First-principles data

PBE run on La4Ti3O12 [R-3] finished: mass density = 6.20 g/cc, ΔE vs. competing phases = 37 meV/atom, cohesion energy = 7.02 eV per atom
r2SCAN run on Mn3P2 [P-4m2] finished: mass density = 4.11 g/cc, cohesion energy = 3.81 eV per atom; vs lab value: Mn3P2 (phase not stated): density = 5.12 g/cm³ (291 K)
PBE run on tetragonal HoSF [P4/nmm] finished: mass density = 7.40 g/cc, ΔE vs. competing phases = 8 meV/atom; vs lab value: density = 7.46 g/cm³ (tetragonal PbFCl type, X-ray density)
r2SCAN run on triclinic Cs2PaO2F5 [P1] finished: mass density = 5.37 g/cc, ΔE vs. competing phases = 74 meV/atom, cohesion energy = 4.99 eV per atom
r2SCAN+rVV10 run on orthorhombic BeNaF3 [Pbcm] finished: mass density = 2.90 g/cc, ΔE vs. competing phases = 17 meV/atom, cohesion energy = 4.87 eV per atom
r2SCAN+D4 run on orthorhombic SeBr2 [Pbcn] finished: mass density = 4.35 g/cc
r2SCAN+U run on orthorhombic VNaSi2O6 [Pbcn] finished: mass density = 3.50 g/cc, ΔE vs. competing phases = 13 meV/atom
PBE run on cubic AlNaCs2F6 [Fm-3m] finished: mass density = 4.25 g/cc, ΔE vs. competing phases = 16 meV/atom, cohesion energy = 4.42 eV per atom
PBE run on Sc2CoCuGa2 [P21/m] finished: mass density = 6.01 g/cc, ΔE vs. competing phases = 3 meV/atom, cohesion energy = 4.19 eV per atom, density of states at the Fermi energy = 0.65 per eV per atom
PBE run on orthorhombic GaCr4B4 [Immm] finished: mass density = 6.56 g/cc, ΔE vs. competing phases = 60 meV/atom, cohesion energy = 5.32 eV per atom, density of states at the Fermi energy = 0.49 per eV per atom
PBE run on Mn3SnC [R-3m] finished: mass density = 8.12 g/cc, ΔE vs. competing phases = 46 meV/atom, cohesion energy = 4.56 eV per atom, density of states at the Fermi energy = 0.70 per eV per atom
r2SCAN+U run on triclinic TiGdNaGeO6 [P-1] finished: mass density = 6.14 g/cc, ΔE vs. competing phases = 29 meV/atom